Simulation summary

Formula	Space group	Functional	Remark	Enthalpy of formation [eV/atom]
sodium lanthanum zirconium oxide NaLaZr2O6	Fm-3m, #225	PBEsol	doubtful: it includes the strain energy of another functional's geometry	-3.1
iron vanadium silicide FeVSi2	P21, #4	PBE	doubtful: it includes the strain energy of another functional's geometry	-0.4
ordered ZnS0.5Se0.5	Cm, #8	PET-OMAD-S (machine-learned potential)	-	-0.7
Be3C2Ge	P63/mmc, #194	PET-OMat-S (machine-learned potential)	-	0.5